{"formula": "baddeleyite (ZrO2)", "case": "C–Ca complex (C_{O}–Ca_{Zr}), charge -2, on the O site with 3 Zr at 2.05 to 2.16 Å, atom: Ca with 6 O at 2.20 to 2.38 Å, part of the defect", "xc": "DFT (r2SCAN)", "ground-state Bader charge of Ca [e]": 1.55}
{"formula": "cubic Y2O3", "case": "Ca–Ge complex (Ca_{Y}–Ge_{Y}), charge 0, on the Y site with 6 O at 2.25 to 2.33 Å, atom: Ca with 6 O at 2.27 to 2.62 Å, part of the defect", "xc": "DFT (r2SCAN)", "ground-state Bader charge of Ca [e]": 1.57}
{"formula": "monoclinic HfO2", "case": "Ca–F complex (Ca_{Hf}–F_{i}), charge -3, atom: Ca with 7 O at 2.23 to 2.47 Å and 1 F at 2.47 Å, part of the defect", "xc": "DFT (r2SCAN)", "ground-state Bader charge of Ca [e]": 1.58}